## gas-phase reaction of (η5-C5H5)Ni(NO) with HI to form NiI(NO) and C5H6
PBE0-D3(BJ)//ωB97X-D3(BJ) results
remark: the same calculation in ωB97M-V missed its lab check on transition metals' reaction enthalpies; spin-contaminated
ΔrH(298 K): 20.4 kJ mol⁻¹

## the gas-phase protolysis Ti(CH3O)I3 + CH3OH → Ti(CH3O)2I2 + HI
PBE0-D3(BJ)//ωB97X-D3(BJ) results
remark: the same calculation in ωB97M-V missed its lab check on transition metals' reaction enthalpies
ΔrH(298 K): -6.3 kJ mol⁻¹

## the gas-phase oxidative addition RuCl4 + H2O → RuH(OH)Cl4
PBE0-D3(BJ)//ωB97X-D3(BJ) (ωB97X-V for some structures) results
remark: the same calculation in ωB97M-V missed its lab check on transition metals' reaction enthalpies; a ground state's spin is unsure; a structure keeps a stray imaginary mode; spin-contaminated; a species has a lower, rearranged form; the path may end in a higher isomer of the product
ΔrH(298 K): 242.8 kJ mol⁻¹

## the gas-phase protolysis SiH2FN(CH3)2 + HF → SiHF2N(CH3)2 + H2
PW6B95-D3(BJ)//ωB97X-D3(BJ) results
ΔrH(298 K): -145.7 kJ mol⁻¹

## Ir(acac)(CO)2(g) + HBr(g) → IrBr(CO)2(g) + Hacac(g), Hacac: acetylacetone (enol), acac: acetylacetonate
PBE0-D3(BJ)//ωB97X-D3(BJ) results
remark: the same calculation in ωB97M-V missed its lab check on transition metals' reaction enthalpies
ΔrH(298 K): 60.8 kJ mol⁻¹

## gas-phase reaction Hf(CH3O)2(NH2)2 + NH3 → Hf(CH3O)(NH2)3 + CH3OH
ωB97M-V//ωB97X-D3(BJ) results
remark: this method missed its lab check on transition metals' reaction enthalpies
ΔrH(298 K): 72.8 kJ mol⁻¹
free enthalpy of reaction ΔrG at 100 °C and 1 bar: 69.4 kJ mol⁻¹
free enthalpy of reaction ΔrG at 200 °C and 1 bar: 67.5 kJ mol⁻¹
free enthalpy of reaction ΔrG at 300 °C and 1 bar: 65.3 kJ mol⁻¹
free enthalpy of reaction ΔrG at 400 °C and 1 bar: 62.9 kJ mol⁻¹

## the gas-phase ligand exchange ScCp2Cl + GeH4 → ScHCp2 + GeH3Cl
r²SCAN-D4//ωB97X-D3(BJ) results
remark: not checked against measurements
ΔrH(298 K): 156.5 kJ mol⁻¹

## gas-phase reaction Pt(CH3)2(COD) + SiH2Cl2 → PtH(CH3)(COD) + SiHCl2CH3, cod: 1,5-cyclooctadiene
ωB97M-V//ωB97X-D3(BJ) results
remark: not checked against measurements
ΔrH(298 K): -56.4 kJ mol⁻¹
free enthalpy of reaction ΔrG at 100 °C and 1 bar: -62.7 kJ mol⁻¹
free enthalpy of reaction ΔrG at 200 °C and 1 bar: -64.5 kJ mol⁻¹
free enthalpy of reaction ΔrG at 300 °C and 1 bar: -66.3 kJ mol⁻¹
free enthalpy of reaction ΔrG at 400 °C and 1 bar: -68.1 kJ mol⁻¹

## the gas-phase abstraction Ta(CH3)3Cl2 + H → Ta(CH2)(CH3)2Cl2 + H2
ωB97M-V//ωB97X-D3(BJ) results
remark: this method missed its lab check on transition metals' reaction enthalpies
ΔrH(298 K): -24.3 kJ mol⁻¹
free enthalpy of reaction ΔrG at 100 °C and 1 bar: -36.6 kJ mol⁻¹
free enthalpy of reaction ΔrG at 200 °C and 1 bar: -40.2 kJ mol⁻¹
free enthalpy of reaction ΔrG at 300 °C and 1 bar: -43.9 kJ mol⁻¹
free enthalpy of reaction ΔrG at 400 °C and 1 bar: -47.6 kJ mol⁻¹

## gas-phase oxidative addition CuCp + SiH2Cl2 → CuH(SiHCl2)Cp
PBE0-D3(BJ)//ωB97X-D3(BJ) results
remark: the same calculation in ωB97M-V missed its lab check on transition metals' reaction enthalpies; a species has a lower, rearranged form; a species is a high-lying triplet, not what would really form
ΔrH(298 K): 126.9 kJ mol⁻¹

## gas-phase reaction TiH2Br2 + H2 → TiH3Br + HBr
ωB97M-V//ωB97X-D3(BJ) results
remark: this method missed its lab check on transition metals' reaction enthalpies
ΔrH(298 K): 187.9 kJ mol⁻¹
free enthalpy of reaction ΔrG at 100 °C and 1 bar: 179.8 kJ mol⁻¹
free enthalpy of reaction ΔrG at 200 °C and 1 bar: 177.6 kJ mol⁻¹
free enthalpy of reaction ΔrG at 300 °C and 1 bar: 175.5 kJ mol⁻¹
free enthalpy of reaction ΔrG at 400 °C and 1 bar: 173.4 kJ mol⁻¹

## exchange reaction Sc(C2H5)Cl2(g) + Zn(C2H5)2(g) → Sc(C2H5)2Cl(g) + Zn(C2H5)Cl(g)
CCSD(T)//ωB97X-D3(BJ) results
remark: not checked against measurements
ΔrH(298 K): 64.1 kJ mol⁻¹